compound	space group	system	theory	ionisation energy [eV]
α-CaSiO3 (112) surface	No. 15	outermost layer O (out of SiO4), subsurface Ca (out of CaSi), O, half a layer of Ca2Si2O4, O, O, Si (out of CaSi), CaO2, SiO3 (out of SiO4) and Ca2SiO2, from the bulk band edges	r2SCAN	7.49
Mg3CdTe4	P-4m2	(100) surface, ending in Mg2Te2 over MgCdTe2, from the bulk band edges	HSE06	6.14
TlCs4SbCl12 (101) surface	No. 141	outermost layer half a layer of Cs2Cl2, subsurface TlCl4, from the bulk band edges	r2SCAN+rVV10	6.70
GaCuSeS (010) surface	No. 9	outermost layer Cu, subsurface GaSeS, from the bulk band edges	HSE06	5.81
NbBi3O7 (001) surface	No. 20	outermost layer O, subsurface O and BiNb, from the bulk band edges	r2SCAN	5.86
ordered W0.75Mo0.25SeS (0001) surface	No. 187	outermost layer S, subsurface W, S, Se and W, from the bulk band edges	r2SCAN+rVV10	5.23
α-HIO3 (001) surface	-	outermost layer O, subsurface I, from the bulk band edges	HSE06	8.61
Ti5Sr4Si4O22 (20-1) surface	No. 12	outermost layer half a layer of Ti, subsurface 2 O, from the bulk band edges	HSE06	7.83
Sn2SrSe3 (101) surface	No. 71	outermost layer half a layer of SrSe, subsurface SnSe, from the bulk band edges	r2SCAN+rVV10	3.66
Nb6SrK2Cl18 (10-11) surface	No. 148	outermost layer half a layer of Sr, subsurface Cl, from the bulk band edges	r2SCAN	5.15
double perovskite TaCrCa2O6 (001) surface	-	outermost layer 2 O, subsurface CrTa, from the bulk band edges	r2SCAN+U	5.50
AlSr3HO4 (101) surface	No. 140	outermost layer half a layer of HO2, subsurface Sr, O, SrAl, O, Sr, HO2 and Sr, from the bulk band edges	HSE06	5.89
Ag3FeF8	P1	(100) surface, ending in F over 3 F, from the bulk band edges	HSE06	9.68
AlSiO4H (001) surface	No. 14	outermost layer O, subsurface SiH, from the bulk band edges	HSE06	7.93
GaNa3F6 (10-1) surface	No. 14	outermost layer F, subsurface F, from the bulk band edges	r2SCAN	8.87
Sn2Sr3O7 (111) surface	No. 63	outermost layer O, subsurface Sr, from the bulk band edges	HSE06	5.86
AgC6F5	Cmcm	(110) surface, ending in F over F, C, CF and C, from the bulk band edges	HSE06	7.17
TeO2	Pmc21	(110) surface, ending in O over TeO, from the bulk band edges	r2SCAN+rVV10	7.23
PdLa2BaO5 (101) surface	No. 127	outermost layer La, subsurface 2 O, from the bulk band edges	HSE06	4.62
Ru3Zr2Sb2 (01-15) surface	No. 160	outermost layer Sb, subsurface Ru, from the bulk band edges	HSE06	4.07
Au2CuF8 (010) surface	No. 14	outermost layer F, subsurface Au, from the bulk band edges	HSE06	11.03
SnMnAgS4 (011) surface	No. 74	outermost layer half a layer of Sn, subsurface Ag, from the bulk band edges	HSE06	5.91
C2H4LiO5P (021) surface	No. 14	outermost layer half a layer of H, subsurface LiO, from the bulk band edges	r2SCAN+rVV10	7.23
GdLa7O12 (101) surface	No. 24	outermost layer La3GdO6, subsurface O, from the bulk band edges	r2SCAN	4.58